We ran r2SCAN+U+rVV10 on the (100) F$_2$FeN surface (C2/m) (outermost layer N, subsurface N, from the bulk band edges) and found that its electron affinity is 2.95 eV.